First-principles data

BLYP gives NbV4Ge in Cmmm (remark: doubtful: it includes the strain energy of another functional's geometry) an E_mix (ref. V5Ge and Nb5Ge, both Cmmm) of 39.00 meV/atom.